Calculated properties

[PBEsol on r²SCAN+rVV10 geometries] freestanding rutile-type TiO2 (P42/mnm) nanosheet with (110) faces and a thickness of 4 cation layers, double-sided adsorption, 1 H2O per side per (2×1) cell of 38 Å² (remark: not checked against measurements; these methods wrongly put other TiO2 phases below rutile): energy relative to the bulk rutile (P42/mnm) phase and free H2O at 0 K = 52.3 meV per cation